| compound | space group | theory | atomic volume [Å³ per atom] |
|---|---|---|---|
| orthorhombic C₇H₃NO₆U | P2₁2₁2₁ | r²SCAN+rVV10 | 12 |
| trigonal SnThI₆ | P3̄1c | r²SCAN+rVV10 | 43 |
| La2Au4Al3Si | P-4m2 | DFT (r2SCAN) | 20 |
| orthorhombic NiLi₂Cl₄ | Cmmm | r²SCAN+U | 19 |